Computed values

Q: What does r²SCAN give for tetragonal Ba2Ag2SeSF2 in P4mm?
A: The elastic constant C11 is 102 GPa, the elastic constant C12 is 30.3 GPa, the elastic constant C13 is 43.3 GPa, the elastic constant C33 is 67.6 GPa, the elastic constant C44 is 31.1 GPa and the elastic constant C66 is 20.4 GPa.

Task: estimate the r²SCAN result for AgBiW2O8 in I-4.
Answer: elastic constant C11 140 GPa, elastic constant C12 81.0 GPa, elastic constant C13 63.8 GPa, elastic constant C33 123 GPa, elastic constant C44 22.5 GPa and elastic constant C66 38.9 GPa

Q: What does r2SCAN+rVV10 and r2SCAN give for α-platinum dioxide in P63mc?
A: The elastic constant C11 is 391 GPa, the elastic constant C12 is 117 GPa, the elastic constant C13 is 37.1 GPa, the elastic constant C33 is 60.1 GPa and the elastic constant C44 is 21.4 GPa.

Q: What does r²SCAN give for orthorhombic BiCd2O2(AsO4) in Cmc21?
A: The elastic constant C11 is 145 GPa, the elastic constant C12 is 29.5 GPa, the elastic constant C13 is 68.2 GPa, the elastic constant C22 is 69.9 GPa, the elastic constant C23 is 52.3 GPa and the elastic constant C33 is 192 GPa.